{"compound": "hexagonal gallium nitride", "system": "V(Ga)-O(N) complex, charge 0, spin 1, about Cs symmetry, nucleus: Ga with 4 N at 1.93 to 1.94 Å, 1.93 Å from the atom with the most spin, mean of 2 alike", "method": "r²SCAN on HSE06 geometries", "remark": "the ground state is unsure", "e²qQ/h for ⁶⁹Ga [MHz]": 7.21, "spin-up minus spin-down electron count in the atom's Voronoi cell [electrons]": -0.003}
{"compound": "silicon (100)-(2×1) with a single fluorine on each dimer atom", "system": "etch step (*Ge)(*Si)SiF2 + F2(g) → (*Si)SiF3 + *GeF (F2 breaking the Si-Ge back bond; once the site has reacted with 1 F2; Ge in place of one of the site's Si neighbours), 1.18 nm² cell", "method": "ωB97M-V//r²SCAN+rVV10", "remark": "not checked against measurements; a ligand bridges two atoms, which the equation doesn't show", "ΔE_rxn (separated reactants → product) [eV]": -7.07}
{"compound": "amorphous SiO2 with 4.1×10¹⁴ OH/cm²", "system": "reaction Ru(acac)2(CO)2 → Ru(acac)2(CO)* + CO (Ru(acac)2(CO)2 = bis(acetylacetonato)dicarbonylruthenium) at a full inhibitor layer of acetic acid (bound by AcOH + OH* → C2H3O2* + H2O; 3.4 per nm²), 1.45 nm² cell, gas at 10 Pa", "method": "transition-state theory on rev-vdW-DF2//r²SCAN+rVV10", "remark": "not checked against measurements; an unconfirmed saddle; crowded by its periodic images; one patch of a glass that a learned potential made; the separated products may be too high; the slab has a lower form; with estimated vibrations", "log10 of the net rate per site in s⁻¹ at 150 °C, for this reaction in the absence of competing ones": -21.0, "log10 of the net rate per site in s⁻¹ at 250 °C, for this reaction in the absence of competing ones": -17.7, "log10 of the net rate per site in s⁻¹ at 350 °C, for this reaction in the absence of competing ones": -15.5}
{"compound": "molybdenum disilicide (MoSi2)", "space_group": "I4/mmm", "system": "substrate-free layer, 1.78 nm thick, parallel to the (101) plane, 18 atomic layers, both faces Si-terminated and cut 0.99 Å above the next Mo layer, 300 K, current along [010]", "method": "r2SCAN", "remark": "not checked against measurements", "ballistic conductance per unit width [G₀/nm]": 8.05, "G_ballistic/A [×10¹⁵ S/m²]": 0.351, "bulk-normalized ballistic conductance per area": 3.24, "σ/σ_bulk (same constant τ)": 2.25}
{"compound": "diamond (carbon)", "system": "Cd(C) center, charge -2", "method": "HSE06", "remark": "from a small supercell, whose images affect the defect strongly", "onsite force constant Φ_ii of the cadmium atom along any direction [eV/Å²]": 43.7}
{"compound": "gas-phase DEA reaction CBrI2 + e⁻ → CBrI + I⁻", "method": "ωB97M-V//ωB97X-D3(BJ)", "remark": "not checked against measurements", "thermochemical onset at 0 K [eV]": -1.16}
{"compound": "[TaF5(OH)]- (solvent: water)", "system": "octahedral, singlet", "method": "B3LYP-D4/C-PCM with no outer waters", "d(O–H) of the most positively charged hydrogen [angstrom]": 0.963, "zero-point vibrational energy [kJ/mol]": 57.4, "coordination number of the Ta center": 6}
{"compound": "gas-phase dissociative electron attachment e⁻ + ZnEt(NH2) → Zn(NH2)⁻ + C2H5", "method": "ωB97M-V//ωB97X-D3(BJ)", "remark": "not checked against measurements", "thermochemical onset at 0 K [eV]": 1.78}
{"compound": "SiC", "space_group": "F-43m", "system": "Al on C's site at the antiphase boundary on (110), after sliding sideways from the ideal structure, charge -1", "method": "r2SCAN", "d_NN(Al), site closest to fault plane [angstrom]": 1.875, "Al nearest-neighbour distance far from the fault plane [angstrom]": 2.181}
{"compound": "*SiIN(C(CH3)(NCH3))(CH3) dissociation to *Me-amd + *SiI on the Si termination of RhSi(011) (MnP-type cell with b < a < c)", "system": "Me-amd: N,N'-dimethylacetamidinate", "method": "r²SCAN+rVV10//rev-vdW-DF2", "remark": "the same calculation in rev-vdW-DF2 missed its lab check", "activation barrier relative to the adsorbed reactant [eV]": 0.76}
{"compound": "the reaction SiH2I2* → SiH2I* + I* on Si-terminated NiSi2(111)", "method": "harmonic transition-state theory on RPBE//rev-vdW-DF2", "log10(k_rev/s⁻¹) at 300 °C, per site at unit coverages": 0.4, "log10 of the probability of reaction per surface impingement from the gas at 300 °C": -10.3}
{"compound": "tetragonal barium titanate", "space_group": "P4mm", "system": "Y(Ti) center", "method": "DD-RSH-CAM", "remark": "the perfect host is probably unstable at 0 K; a further charge may be stable; this method missed its lab check", "highest stable charge state [e]": 0.00, "lowest thermodynamically stable charge state [e]": -1}
{"compound": "fcc Rh(111)/hcp Ti(0001) (2 atomic layers)/fcc Rh(111) stack", "system": "listed from the bottom up, matched at 16:13:16 surface cells, strained by up to 1%, each crystal's close-packed rows turned from the last one's by 14° then 14°, the two leads twinned", "method": "r2SCAN", "remark": "an idealized interface; a lower structure may exist", "interlayer separation d (Ti/upper Rh) [angstrom]": 2.10, "separation of the closest Ti–Rh atom pair across the boundary between the Ti and the upper Rh [angstrom]": 2.30}
{"compound": "gaseous SiH(OSiH3)", "system": "name: hydrido(siloxo)silicon", "method": "PBE0-D3(BJ)//ωB97X-D3(BJ)", "remark": "not checked against measurements", "vertical ionisation energy (VIE) [eV]": 8.85, "AIE [eV]": 8.24, "electron affinity at the fixed neutral geometry [eV]": 0.57, "adiabatic electron affinity [eV]": 0.84, "first VDE of the corresponding monoanion [eV]": 1.06}
{"compound": "monoclinic HfO2", "space_group": "P21/c", "system": "Ag on Hf's site, net spin 1 μB at charge -2 and 0 μB at charge -3", "method": "DD-r²SCAN", "remark": "the host also self-traps holes; such values missed their lab check", "photon energy of vertical emission on hole capture at charge -3, if radiative [eV]": 2.27, "vertical absorption energy for exciting a valence band electron to the defect at charge -2 [eV]": 4.72}
{"compound": "one Cr atom on free-standing monolayer 1T-PtS2 with one S vacancy in the upper face", "method": "HSE06+rVV10 on r²SCAN+rVV10 geometries", "remark": "the same calculation in r2SCAN+rVV10 missed its lab check; a lower state that displaces an atom of the sheet isn't counted", "E_b at the lowest-energy site, relative to the free atom (positive = bound) [eV]": 3.23, "energy at the global minimum site vs. adatom on the pristine sheet [eV]": -1.56}
{"compound": "aqueous half-reaction [Ru(C3H4N2)(H2O)5]³⁺ + e⁻ ⇌ [Ru(C3H4N2)(H2O)5]²⁺", "system": "ligand, in any protonation state: imidazole", "method": "ωB97M-V/SMD//B3LYP-D4 with 12 explicit outer waters", "remark": "the method's mean absolute error on like measurements is 0.19 V", "standard half-cell reduction potential versus SHE [V]": 0.41}
{"compound": "a-InGaZnO4 with OH coverage of 6.9 nm⁻²", "system": "surface Ga atom (bonded to 4 O, and to F of the adsorbate; 1.8 Å below the adsorbate-free surface's top heavy atom) beside reacted NF3 (split into FNO (with O from the slab, with no bond to the surface), F (on Ga and Zn) and F (on Ga)), coverage 0.86 per nm²", "method": "HSE06 ΔSCF on r²SCAN+rVV10 geometries", "remark": "its lab check passed, but had no case like this; one small patch, and a learned potential made the glass; the surface is metastable, as it has a lower form; other products may be lower", "XPS chemical shift of Ga 2p3/2 from the substrate component [eV]": 0.99}
{"compound": "amorphous In-Ga-Zn-O (In:Ga:Zn = 2:3:1)", "system": "O atom (of those within 4 Å) whose 1s level changes most at an O vacancy holding one H (charge -1; with two electrons trapped on metals)", "method": "HSE06 ΔSCF on r²SCAN geometries", "remark": "not checked against measurements; a learned potential made the glass; without the cell's charged background, about 0.2 eV higher per unit of positive charge; most sites may ionize in a larger cell; some sites include a lasting rearrangement of the glass; most sites are probably less stable than at charge +1", "O 1s core-level shift (CLS) averaged over 6 sites and referenced to the mean O binding energy in the defect-free film [eV]": -0.27, "O 1s core-level binding energy shift relative to the O average in the defect-free film (minimum over 6 sites) [eV]": -0.72, "shift in O 1s core-electron binding energy (ΔCEBE) from the O average of the film without defects, maximum of 6 sites [eV]": 0.48}
{"compound": "a free-standing (100) film of 4 cation layers cut from cubic (Fm-3m) ZrO2", "system": "bare", "method": "r²SCAN+rVV10", "remark": "not checked against measurements; the film left that phase as it relaxed, and what it became depends on the search", "ECoN in cation layer 1 from the surface (mean of both sides)": 4.6, "ECoN in cation layer 2 from the surface (mean of both sides)": 5.5}
{"compound": "Co-doped Σ9 (221)[1-10] symmetric tilt grain boundary of fcc Rh", "system": "one solute atom per 0.87 nm²", "method": "r2SCAN", "remark": "this method missed its lab check", "impurity segregation energy from substitutional solution in bulk rhodium, energetically most favourable site (negative if bound) [eV]": -0.09}
{"compound": "the gas-phase ion-pair formation e⁻ + Et2O → OEt⁻ + C2H5⁺ + e⁻", "system": "parent molecule: diethyl ether", "method": "PBE0-D3(BJ)//ωB97X-D3(BJ)", "remark": "not checked against measurements", "thermochemical onset at 0 K [eV]": 10.07}
{"compound": "β-Si3N4(0001) passivated by 6.0 NH2 and 6.0 NH per nm²", "system": "etch step (*N)SiF3 + PF5(g) → *N(PF4) + SiF4(g) (PF5 breaking the last Si-N back bond; once the site has reacted with 2 HF; the site also has a dative bond), 1.50 nm² cell", "method": "rev-vdW-DF2//r²SCAN+rVV10", "remark": "r2SCAN+rVV10 missed its lab check on barriers; a higher saddle may lie on the way; other bonds change too; the reference surface relaxed to a lower form", "reaction barrier with respect to the adsorbed reactant [eV]": 1.52, "TS energy relative to separated reactants [eV]": 1.30, "overall activation barrier including product desorption (maximum energy increase from any state to a subsequent one) [eV]": 1.52}
{"compound": "manganese atom in place of aluminum at the Σ5 [001](210) symmetric tilt grain boundary in L12 Al3Sc", "system": "substituting on the most compressed Al site, one solute atom per 1.12 nm²", "method": "r2SCAN", "remark": "not checked against measurements", "energy of the segregated solute minus that of the solute on a substitutional site in bulk Al3Sc [eV]": -0.20}
{"compound": "Si2ON2", "space_group": "Cmc21", "system": "Sr on Si's site", "method": "HSE06", "zero-phonon transition energy for electron capture by the q = -1 defect [eV]": 3.73, "Franck–Condon relaxation energy on electron trapping by the -1 charge state [eV]": 1.40, "average phonon energy for electron capture in charge state -1 [meV]": 87, "classical barrier height E_b for radiationless electron capture at defect charge -1 [eV]": 0.97, "peak photon energy emitted if electron capture by the -1 charge state is radiative [eV]": 2.33, "spectral width of the emission at T = 300 K (e⁻ capture, initial q = -1) [eV]": 0.85}
{"compound": "gas-phase reaction B(OMe)3 + H2S → B(OMe)2(SH) + MeOH", "method": "ωB97M-V//PBE0-D3(BJ)", "remark": "not checked against measurements; the barrier from the reactants' complex may be much higher", "ΔH^‡ at 298 K for one step, referenced to isolated reactants [kJ/mol]": 117.6, "single-step Gibbs energy of the transition state relative to separated reactants at 298 K and 1 bar [kJ/mol]": 163, "single-step Gibbs energy of the transition state relative to separated reactants at 500 K and 1 bar [kJ/mol]": 193, "single-step Gibbs energy of the transition state relative to separated reactants at 700 K and 1 bar [kJ/mol]": 222}
{"compound": "dissociation of adsorbed SiF3N(CH3)2 into adsorbed N(CH3)2 and SiF3 on the Si-terminated CoSi2(111) surface", "method": "optB88-vdW//rev-vdW-DF2", "remark": "not checked against measurements", "energy of reaction with all species adsorbed separately [eV]": -0.54}
{"compound": "HfF4(100) with one added HfF4 unit", "system": "ligand transfer F* + Hhfac → hfac* + HF, which hands hfac to the added Hf atom (originally bonded to 6 F), 1.52 nm² cell", "method": "rev-vdW-DF2//r²SCAN+rVV10", "remark": "not checked against measurements", "pre-reaction adsorption energy, negative for a bound state [eV]": -1.00, "reaction energy from the separated reactants to the adsorbed products, before desorption [eV]": -0.37, "overall reaction energy for the lowest-energy surface structure found, separated reactants to separated products [eV]": -0.56}
{"compound": "Cu2O(100) with 5.6 bridging OH per nm² (a model of copper's native oxide)", "system": "reaction RuCp2 → C10H9Ru* + H* (by C-H scission; RuCp2 = bis(cyclopentadienyl)ruthenium), 1.43 nm² cell", "method": "HSE06-D3(BJ)//r²SCAN+rVV10", "remark": "not checked against measurements", "energy of the adsorbed products relative to the separated reactants, with surface annealing [eV]": -0.95}
{"compound": "H2O* → OH* + H* on Ru(10-15) precovered with 13.3 O/nm²", "system": "1.35 nm² cell", "method": "harmonic transition-state theory on RPBE//rev-vdW-DF2", "remark": "the barrier may be too high, as the path starts above the reactants' lowest state; the layer rearranges into a higher form than its reference, and a lower one may exist; the search may have missed a lower arrangement of the layer", "base-10 logarithm of the reaction probability per incident gas molecule at 300 °C, if not blocked by the layer": -18.3}
{"compound": "bare Cu(111)", "system": "surface Cu atom (bonded to 9 Cu, and to N of the adsorbate; 0.2 Å above the adsorbate-free surface's top heavy atom; one of 2 alike) beside the adsorbed product of the step SiMe3* → SiMe2* + Me* (earlier: SiMe3(NMe2) dissociates at its bond to NMe2), coverage 1.14 per nm²", "method": "r²SCAN+rVV10", "remark": "the product may have lower forms", "Cu-Cu bond length (min) [angstrom]": 2.49, "length of the longest copper–copper bond [angstrom]": 2.64, "substrate–adsorbate bond distance d(Cu–N) [angstrom]": 2.03}
{"compound": "dipolar dissociation (DD) channel e⁻ + GeBrI3 → I⁻ + [GeBrI2]⁺ + e⁻ (gas phase)", "method": "ωB97M-V//ωB97X-D3(BJ)", "remark": "not checked against measurements", "thermochemical onset at 0 K [eV]": 7.10}